DFT-r2SCAN run on HgPbS2 (Cm, no. 8) (remark: without LO-TO splitting) finished: highest-frequency Γ mode without LO–TO splitting = 286 cm⁻¹